wurtzite BeO [P63mc, No. 186], Ni in an interstitial position (Ni_i) / G0W0@r2SCAN + r2SCAN relaxation energies (remark: a lower state may be missing; less sure for a partly filled d or f shell; a charge may not be stable; the host's gap may be too narrow; not converged with the cell's size; not checked against measurements) / charge-state transition level (-1/-2) referenced to the VBM 9.21 eV
chlorine adatom on a single layer of MoSi2N4 in vacuum, with no substrate / rev-vdW-DF2 (remark: such values missed their lab check) / charge-state transition level (+1/0) referenced to the VBM -0.20 eV / charge-state transition level (+1/0) under the CBM 1.96 eV / CTL (+1/0) w.r.t. vacuum -5.78 eV / charge-state transition level (0/-1) referenced to the VBM 0.61 eV / charge-state transition level (0/-1) under the CBM 1.15 eV / CTL (0/-1) w.r.t. vacuum -4.97 eV
an extra Cu atom in densified amorphous SiO2, mean over cells' lowest sites / HSE06 on r2SCAN geometries (remark: not checked against measurements; the glass is a bond-switching model) / charge-state transition level (+2/+1) referenced to the VBM 1.37 eV / charge-state transition level (+1/-1) referenced to the VBM 5.16 eV
2H-WSe2, Ge dopant on a W site (Ge_W) / r2SCAN+rVV10 with HSE06 band edges (remark: a lower state may be missing) / charge-state transition level (+1/0) referenced to the VBM 0.20 eV / charge-state transition level (+1/0) under the CBM 1.30 eV / charge-state transition level (0/-1) referenced to the VBM 0.44 eV / charge-state transition level (0/-1) under the CBM 1.06 eV
4H-SiC, Ti dopant on a Si site (Ti_Si), on the quasi-cubic site of Si, net spin 0 μB at charge 0 and 1 μB at charge -1 / HSE / charge-state transition level (0/-1) referenced to the VBM 3.00 eV / charge-state transition level (0/-1) under the CBM 0.14 eV [measured: SiC (4H, P63mc): defect level below the conduction band 0.11 eV (for Ti, acceptor, electron trap, one of two levels), defect level below the conduction band 0.16 eV (for Ti, acceptor)]
ZnGaInO4 [P2/m, No. 10], Ag dopant on a Ga site (Ag_Ga), with its cations ordered, in its lowest form at each charge / HSEsol (remark: not checked against measurements) / charge-state transition level (0/-1) referenced to the VBM 1.62 eV / d(ET − EV)/dp, 0/-1 level 12 meV/GPa / shift per unit pressure of the (0/-1) trap depth measured from the conduction band edge, EC − ET 11 meV/GPa
c-BAs, Si in an interstitial position (Si_i) / r2SCAN with HSE06 band edges (remark: a lower state may be missing) / charge-state transition level (+2/0) referenced to the VBM 0.96 eV / charge-state transition level (+2/0) under the CBM 0.87 eV / charge-state transition level (0/-1) referenced to the VBM 1.51 eV / charge-state transition level (0/-1) under the CBM 0.32 eV
N on O's site in amorphous In-Zn oxide (In:Zn = 2:1), at an O site originally bonded to In at 2.07 Å, In at 2.15 Å, In at 2.23 Å, In at 2.52 Å / HSE (remark: a learned potential made the glass; not checked against measurements, and a related check on crystals missed; one site in one model) / charge-state transition level (+1/-1) referenced to the VBM 1.81 eV
quartz (SiO2) [P3221, No. 154], Sn-vacancy pair (Sn_Si–v_O), net spin 1 μB at charge +1 and 0 μB at charge 0 / DD-r2SCAN (remark: one charge is never the lowest (negative U)) / charge-state transition level (+1/0) referenced to the VBM 3.54 eV / charge-state transition level (+1/0) under the CBM 7.04 eV
α-Al2O3 [R-3c], Ge on Al's site / r2SCAN with HSE06 band edges (remark: a charge may not be stable; the host's gap may be too narrow; this method missed its lab check) / charge-state transition level (-1/-2) referenced to the VBM 7.92 eV / charge-state transition level (-1/-2) under the CBM 0.18 eV
m-HfO2, Sr-H pair (Sr_Hf–H_i), net spin 1 μB at charge 0 and 0 μB at charge -1 / HSE (remark: one charge is never the lowest (negative U)) / charge-state transition level (0/-1) referenced to the VBM 0.94 eV / charge-state transition level (0/-1) under the CBM 4.78 eV
HfSiO4 [I41/amd], As on Hf's site / r2SCAN with HSE06 band edges (remark: may be too deep; the host's gap may be too narrow; this method missed its lab check) / charge-state transition level (-1/-2) referenced to the VBM 6.09 eV / charge-state transition level (-1/-2) under the CBM 1.16 eV / charge-state transition level (-2/-3) referenced to the VBM 6.40 eV / charge-state transition level (-2/-3) under the CBM 0.84 eV
substitutional defect P_S in an unsupported 1T-ZrS2 sheet one monolayer thick / rev-vdW-DF2 (remark: such values missed their lab check) / charge-state transition level (+2/+1) referenced to the VBM -0.12 eV / charge-state transition level (+2/+1) under the CBM 1.26 eV / CTL (+2/+1) w.r.t. vacuum -6.72 eV / charge-state transition level (+1/-1) referenced to the VBM 0.36 eV / charge-state transition level (+1/-1) under the CBM 0.77 eV / CTL (+1/-1) w.r.t. vacuum -6.23 eV
orthorhombic GeSe, P dopant on a Se site (P_Se) / DD-RSH-CAM (remark: may be too deep; this method missed its lab check) / charge-state transition level (0/-1) referenced to the VBM 0.05 eV / charge-state transition level (0/-1) under the CBM 1.25 eV
vanadium-on-hafnium defect in a suspended monolayer of 1T-HfS2 / HSE (remark: such values missed their lab check) / charge-state transition level (+2/0) referenced to the VBM -0.01 eV / charge-state transition level (+2/0) under the CBM 2.20 eV / CTL (+2/0) w.r.t. vacuum -7.07 eV
diamond (C), Si-vacancy pair (Si_C–v_C), in its lowest form at each charge / r²SCAN / charge-state transition level (-1/-2) referenced to the VBM 1.91 eV / d(ET − EV)/dp, -1/-2 level 0 meV/GPa / shift per unit pressure of the (-1/-2) trap depth measured from the conduction band edge, EC − ET 5 meV/GPa